Simulation summary

According to DFT (r2SCAN), Ag7Pd (Fm-3m) has a bulk modulus of 113 GPa. According to DFT (r2SCAN), BBaPRu2 (I4mm) has a colour CIELAB (L*) of 68, a colour CIELAB (a*) of 1, a colour CIELAB (b*) of -1 and a colour CIELAB (C*) of 1. According to hybrid DFT (HSE06), CuLa3S7Si (P6_3) has a theoretical least direct gap of 2.82 eV and a theoretical band gap with spin-orbit coupling of 2.65 eV. At the DFT (r2SCAN) level, VWRuPt (Pmmm) shows a shear modulus of 148 GPa, a Young's modulus of 380 GPa, a Poisson ratio of 0.29, a density of 15.4 g/cm³, a hydrostatic bulk modulus of 298 GPa and a universal anisotropy index of 0.94. At the DFT (r2SCAN) level, Mg3Sr3Zn8 (Immm) shows a plasma frequency of 3.84 eV, a rms Fermi velocity of 5.25 ×10⁵ m/s, a resistivity times mean free path of 19.4 ×10⁻¹⁶ Ω m², a lowest plasma frequency of 3.43 eV, a highest plasma frequency of 4.42 eV and a resistivity times mean free path along best axis of 14.9 ×10⁻¹⁶ Ω m². According to hybrid DFT (HSE06), NbO4Ru (I4_1md) has a theoretical band gap of 1.24 eV. According to DFT (r2SCAN), Ba2ZrSnO6 (Fm-3m) has a field gradient Vzz (Ba) of 0.00 ×10²¹ V/m², a field gradient Vzz (Zr) of 0.00 ×10²¹ V/m², a field gradient Vzz (Sn) of 0.00 ×10²¹ V/m², a field gradient Vzz (O) of 4.83 ×10²¹ V/m², a field gradient's asymmetry (O) of 0.00 and a quadrupole coupling size (O) of 2.99 MHz. According to DFT (r2SCAN), Mn2MoNb3 (P4/mmm) has a mean Bader charge (Nb) of 0.54 e, a mean Bader charge (Mo) of -0.64 e and a mean Bader charge (Mn) of -0.48 e. At the DFT (r2SCAN) level, V2MnRh (P4/mmm) shows a states at the Fermi level of 0.79 per eV per atom. At the DFT (r2SCAN) level, B2Ba3Rh7 (R-3m) shows a plasma frequency of 3.40 eV, a rms Fermi velocity of 4.01 ×10⁵ m/s, a resistivity times mean free path of 17.7 ×10⁻¹⁶ Ω m², a lowest plasma frequency of 2.86 eV, a highest plasma frequency of 4.27 eV and a resistivity times mean free path along best axis of 11.1 ×10⁻¹⁶ Ω m². According to r2SCAN shifted to the HSE06 gap, O5RhSr2 (Pnma) has a refractive index at 589 nm (along a) of 3.56, a refractive index at 589 nm (along b) of 3.63 and a refractive index at 589 nm (along c) of 3.32. According to DFT (r2SCAN), AuCRhY2 (P4/mmm) has a colour CIELAB (L*) of 75, a colour CIELAB (a*) of -2, a colour CIELAB (b*) of -1 and a colour CIELAB (C*) of 2.